Computed values

According to CCSD(T)//ωB97X-D3(BJ), the gas-phase ion-pair formation e⁻ + AlMe3(PH3) → AlMe3⁻ + PH3⁺ + e⁻ (remark: not checked against measurements) has a minimum energy thermochemically required for the reaction at 0 K of 10.25 eV. At the ωB97M-V//ωB97X-D3(BJ) level, the gas-phase dissociative ionization e⁻ + AlMe(OH)2 → AlMe(OH)⁺ + OH + 2 e⁻ (remark: not checked against measurements) shows a minimum energy thermochemically required for the reaction at 0 K of 12.04 eV.